Within r²SCAN, tetragonal Sn2AuAgPd4 in #129 (superlattice period 2 + 2) is found to have a density of 11.94 g/cm³, a mean distance to the nearest neighbour of 2.796 Å, a lattice constant a of 4.519 Å, a lattice constant c of 13.19 Å, a mean distance from Au to its 8 nearest neighbours of 2.800 Å and a mean distance from Ag to its 8 nearest neighbours of 2.794 Å.
Within GGA-PBEsol, orthorhombic Ni3CoSe2S2 in #35 (superlattice period 1 + 1) is found to have a density of 5.674 g/cm³, a mean distance to the nearest neighbour of 2.194 Å, a lattice constant a of 7.131 Å, a lattice constant b of 7.346 Å, a lattice constant c of 5.107 Å and a mean distance from Se to its 4 nearest neighbours of 2.312 Å.
Within r²SCAN, rhombohedral Ga2ZnCuHf4 in #166 is found to have a density of 11.63 g/cm³, a mean distance to the nearest neighbour of 2.814 Å, a lattice constant a of 4.628 Å, a lattice constant c of 22.68 Å and a mean distance from Hf to its 8 nearest neighbours of 2.835 Å.
Within GGA-PBEsol, tetragonal SnCo2Mn4Si in #115 (superlattice period 2 + 2) (remark: doubtful) is found to have a density of 8.464 g/cm³, a mean distance to the nearest neighbour of 2.464 Å, a lattice constant a of 3.896 Å, a lattice constant c of 12.52 Å, a mean distance from Sn to its 8 nearest neighbours of 2.616 Å and a mean distance from Si to its 8 nearest neighbours of 2.390 Å.
Within r²SCAN, CdNiSn2N4 in I-4 (1 + 1 superlattice) is found to have a density of 6.707 g/cm³, a mean distance to the nearest neighbour of 2.060 Å, a lattice constant a of 4.915 Å, a lattice constant c of 9.524 Å, a mean distance from Ni to its 4 nearest neighbours of 2.009 Å and a mean distance from Cd to its 4 nearest neighbours of 2.260 Å.
Within r²SCAN, tetragonal Au2Ni2ZrHfSi4 in #115 (superlattice period 1 + 1) is found to have a density of 9.778 g/cm³, a mean distance to the nearest neighbour of 2.449 Å, a lattice constant a of 3.831 Å, a lattice constant c of 10.34 Å, a mean distance from Zr to its 16 nearest neighbours of 3.086 Å and a mean distance from Hf to its 16 nearest neighbours of 3.067 Å.
orthorhombic BiGaInAs in #25 (superlattice period 1 + 1) was studied in r²SCAN, where its density equals 6.455 g/cm³, its mean distance to the nearest neighbour equals 2.622 Å, its lattice constant a equals 4.351 Å, its lattice constant b equals 4.409 Å, its lattice constant c equals 6.281 Å and its mean distance from In to its 4 nearest neighbours equals 2.765 Å.
Within HSE06, orthorhombic SnGeO4 in #65 (superlattice period 1 + 1) is found to have a density of 6.648 g/cm³, a mean distance to the nearest neighbour of 1.919 Å, a lattice constant a of 6.423 Å, a lattice constant b of 6.540 Å, a lattice constant c of 3.037 Å and a mean distance from Sn to its 6 nearest neighbours of 2.040 Å.
rhombohedral AlInSe3 in #160 was studied in r2SCAN+D3(BJ), where its density equals 4.964 g/cm³, its mean distance to the nearest neighbour equals 2.480 Å, its lattice constant a equals 3.915 Å, its lattice constant c equals 28.63 Å and its mean distance from Al to its 4 nearest neighbours equals 2.431 Å.
Within HSE06, orthorhombic SrBaCs2Sb2 in #51 (superlattice period 2 + 2) is found to have a density of 3.993 g/cm³, a mean distance to the nearest neighbour of 3.541 Å, a lattice constant a of 8.261 Å, a lattice constant b of 16.61 Å, a lattice constant c of 8.900 Å and a mean distance from Sr to its 4 nearest neighbours of 3.348 Å.
Within GGA-PBEsol, rhombohedral Pt3Ni3Mo2 in #166 (superlattice period 1 + 1) is found to have a density of 14.66 g/cm³, a mean distance to the nearest neighbour of 2.653 Å, a lattice constant a of 5.385 Å, a lattice constant c of 12.90 Å, a mean distance from Pt to its 12 nearest neighbours of 2.673 Å and a mean distance from Ni to its 12 nearest neighbours of 2.673 Å.
Within r²SCAN, tetragonal InMg2SrO in #123 is found to have a density of 4.313 g/cm³, a mean distance to the nearest neighbour of 2.502 Å, a lattice constant a of 4.537 Å, a lattice constant c of 4.994 Å and a mean distance from Sr to its 2 nearest neighbours of 2.497 Å.
tetragonal InMg2Pt3 in #123 was studied in r²SCAN, where its density equals 12.70 g/cm³, its mean distance to the nearest neighbour equals 2.768 Å, its lattice constant a equals 3.324 Å, its lattice constant c equals 8.864 Å and its mean distance from Pt to its 8 nearest neighbours equals 2.776 Å.
Within r²SCAN, Ti2CuAl2 in I4mm is found to have a density of 4.728 g/cm³, a mean distance to the nearest neighbour of 2.673 Å, a lattice constant a of 2.848 Å, a lattice constant c of 18.47 Å and a mean distance from Cu to its 12 nearest neighbours of 2.694 Å.
orthorhombic InFeCrY2 in #47 (superlattice period 1 + 1) was studied in r²SCAN, where its density equals 6.280 g/cm³, its mean distance to the nearest neighbour equals 2.598 Å, its lattice constant a equals 3.463 Å, its lattice constant b equals 4.482 Å, its lattice constant c equals 13.64 Å and its mean distance from Fe to its 2 nearest neighbours equals 2.108 Å.
monoclinic SnY2Ge in #12 (superlattice period 4 + 4) was studied in r²SCAN, where its density equals 6.101 g/cm³, its mean distance to the nearest neighbour equals 2.904 Å, its lattice constant a equals 11.10 Å, its lattice constant b equals 4.385 Å, its lattice constant c equals 16.51 Å and its β of the conventional cell equals 90.16 °.